Simulation summary

| Compound | System | Method | Remark | Result |
|---|---|---|---|---|
| α-cristobalite SiO2(101) surface with 4.9 single silanols/nm² | etch step (*O)3ZrF + H2O(g) → (*O)2ZrF(OH)···*OH (H2O adding across the Zr-O back bond; Zr in place of the reacting Si atom), computational cell spanning 1.63 nm² in the surface plane | r2SCAN+rVV10 | this method missed its lab check on barriers | activation barrier relative to the adsorbed reactants 0.82 eV; ΔE‡ measured from the separated reactants -0.28 eV; reverse activation energy 0.12 eV |
| Si(111) surface with each topmost Si atom bonded to one H atom | etch step (*Si)GeH2F + HF(g) + H2O(g) → *SiH + GeH2F2(g) + H2O(g) (HF breaking the last Ge-Si back bond, with H2O as the proton's relay), computational cell spanning 1.15 nm² in the surface plane | RPBE//r2SCAN+rVV10 | r2SCAN+rVV10 missed its lab check on barriers | activation barrier relative to the adsorbed reactants 2.23 eV; ΔE‡ measured from the separated reactants 1.86 eV; ΔE‡_rev (adsorbed products → TS) 2.17 eV |